We ran r²SCAN50 on Se2Cl (C2/m) and found that its computed width of the largest electronic gap close to EF is 3.808 eV and its computed energy gap between occupied and unoccupied states is 3.808 eV.